compound; case; functional; remark; q_Bader of the reacting Al atom at the transition state [e]; q_Bader of the reacting N atom at the transition state [e]
amorphous Al₂O₃ with 7.2 OH/nm²; "reaction triazole* → triazole at a full inhibitor layer of 1,2,4-triazole (bound by triazole + OH* → C2H2N3* + H2O; 2.7 per nm²), in-plane cell area 1.11 nm²"; r²SCAN+rVV10; "one patch of a glass that a learned potential made; the saddle may be that of another motion; the slab has a lower form"; 2.58; -0.77